First-principles data

Crystal, System, Method, Remark, Result
amorphous SiO2 with 4.1 OH per nm², "C atom (in C12H14Hf; bonded to H, 2 C and Hf; one of 8 alike) of the adsorbed product of the step O-H* + O-Hf(MeCp)2(OMe)* → (O)2Hf(MeCp)2* + MeOH (earlier: Hf(MeCp)2Me(OMe) binds at O-H and loses Me as CH4), coverage 0.69 per nm²", PBEsol ΔSCF on r2SCAN+rVV10 geometries, "not checked against measurements; one small patch, and a learned potential made the glass; the surface is metastable, as it has a lower form; the product may have lower forms", "core-level C 1s binding-energy shift (relative to C bonded to H, 2 C and Hf in gaseous Hf(MeCp)2Me(OMe), a mean over 4 such atoms) 0.35 eV"
initially clean amorphous HfO2 after adsorption of 10.0 HCl/nm², 1.20 nm² cell, r2SCAN+rVV10, "a rebuilt layer, which a real surface needn't reach; one patch of a glass that a learned potential made", "⟨q_Bader⟩ before modification, lifted surface Hf bonded to 3 added Cl 2.66 e; mean q_Bader(Hf) after modification, lifted surface Hf bonded to 3 added Cl atoms 2.60 e; mean d(Hf–O) of intact back bonds before modification (lifted surface Hf bearing 3 added Cl) 2.084 Å; average post-modification Hf–O bond distance over the unbroken backbonds of lifted surface Hf coordinated to 3 added Cl 2.075 Å"